When orthorhombic InBNSb [#25] is calculated with vdW-DF-C09, the N(E) within ~0.2 eV of EF is 0.291 states/eV per atom.
When trigonal AlInNSb [#156] is calculated with r²SCAN+D3(BJ), the N(E) within ~0.2 eV of EF is 0.189 states/eV per atom.
When orthorhombic NiAg2GeO4 [#25] is calculated with vdW-DF2, the N(E) within ~0.2 eV of EF is 0.238 states/eV per atom, the spin polarization near the Fermi level is 52.80 % and the maximum site-projected spin moment is 0.808 Bohr magnetons.
When hexagonal HfB2 (hafnium diboride) [#191] (in the TiB2 lattice) is calculated with PW91, the N(E) within ~0.2 eV of EF is 0.093 states/eV per atom.
When tetragonal CdCoPb2O4 [#123] is calculated with rVV10, the N(E) within ~0.2 eV of EF is 0.605 states/eV per atom, the spin polarization near the Fermi level is -53.04 % and the maximum site-projected spin moment is 1.137 Bohr magnetons.
When rhombohedral Ge2C3 [#160] (biaxially strained by -2.25% in the (0001) plane, cell otherwise fixed) is calculated with rev-vdW-DF2, the N(E) within ~0.2 eV of EF is 0.119 states/eV per atom, the energy relative to the unstrained structure is 14.73 meV/atom and the avg. in-plane stress (+ = tension) is -9.553 GPa.
We ran PBEsol on HgZnTe2 [R-3m] (on the lattice of CdZnTe2) and found that its N(E) within ~0.2 eV of EF is 0.572 states/eV per atom and its Fermi velocity averaged over the Fermi surface is 6.649 10⁵ m/s.
We ran r²SCAN on Mo2GaC MAX phase [P63/mmc] (-1.2% biaxial strain in the (0001) plane) and found that its N(E) within ~0.2 eV of EF is 0.528 states/eV per atom.
When tetragonal IrWO6 [#123] (+2.4% uniaxial deformation along [001]) is calculated with SCAN, the N(E) within ~0.2 eV of EF is 0.402 states/eV per atom.
When a freestanding sheet of GaNaSeTe (in the InGaSeTe lattice) is calculated with r²SCAN, the N(E) within ~0.2 eV of EF is 1.038 states/eV per atom.
When orthorhombic RuCo [#67] (in the CoFe lattice) is calculated with PBE, the N(E) within ~0.2 eV of EF is 1.724 states/eV per atom, the Fermi velocity averaged over the Fermi surface is 2.680 10⁵ m/s, the spin polarization near the Fermi level is -21.91 % and the maximum site-projected spin moment is 1.540 Bohr magnetons.
We ran PBEsol on hexagonal SiGe [#194] and found that its N(E) within ~0.2 eV of EF is 0.366 states/eV per atom, its Fermi velocity averaged over the Fermi surface is 11.02 10⁵ m/s and its ΔE (vs. P3m1 phase) is 249.3 meV/atom.